Calculated properties

crystal, case, functional, remark, Cr 2p3/2 BE shift from Cr with 6 bonded C neighbors in Cr(CO)6 vapor (WF of the adsorbate-free surface added) [eV]
"bare NiSi(010), in the setting Pnma, whose b is the shortest axis", "Cr atom (in C5CrO5; bonded to 5 C, and to Si and Ni of the surface) of reacted Cr(CO)6 (split into C5CrO5 (on Ni and Si) and CO (on Ni)), coverage 0.89 per nm²", RPBE ΔSCF on r²SCAN+rVV10 geometries, "not checked against measurements; the thin slab distorts; the surface is metastable, as it has a lower form; other products may be lower; less sure for a transition metal in a compound", -2.43
bare (110) face of NiAl, "Cr atom (in C5CrO5; bonded to 5 C and O) of reacted Cr(CO)6 (split into C5CrO5 (on Al and Ni) and CO (on Ni)), coverage 1.08 per nm²", RPBE ΔSCF on r²SCAN+rVV10 geometries, not checked against measurements; other products may be lower; less sure for a transition metal in a compound, -2.76
bare Cu(111), "Cr atom (in C5CrO5; bonded to 5 C, and to 2 Cu of the surface) of reacted Cr(CO)6 (split into C5CrO5 (on Cu) and CO (on Cu)), coverage 1.14 per nm²", PBEsol ΔSCF on r²SCAN+rVV10 geometries, not checked against measurements; other products may be lower; less sure for a transition metal in a compound, -2.46